DFT results

When monoclinic Mo2NiRh6 (C2/m) is calculated with r2SCAN, the formation energy from the elements is -0.2 eV atom⁻¹.

We ran r2SCAN on Ni2Pt (C2/m) and found that its V/N is 12 Å3/atom.

When CsKNpCl6 (P-31c) is calculated with r2SCAN+U, the Vzz(Cs) is 3.57 ×10²¹ V/m², the EFG asymmetry parameter η at the Cs site is 0.00, the absolute value of eQV_zz/h at the cesium nucleus is 0.296 MHz, the frequency of the uppermost Cs NQR line is 0.063 MHz, the Vzz(K) is 1.47 ×10²¹ V/m² and the EFG asymmetry parameter η at the K site is 0.00.

When 193Ir Mössbauer spectroscopy of tetragonal LaIrPH (P4/nmm) is calculated with r2SCAN, the isomer shift at Ir nuclei with respect to a metallic Ir absorber is -0.52 mm/s.